With DFT (r2SCAN), we obtain for Fe5CoB2(001) [Amm2, No. 38] a surface energy γ of 2.64 J/m^2. With DD-r2SCANH with spin-orbit coupling, we obtain for sodium tetrachloromercurate (Na2HgCl4) [Cmmm, No. 65] a calculated band gap E_g of 5.39 eV.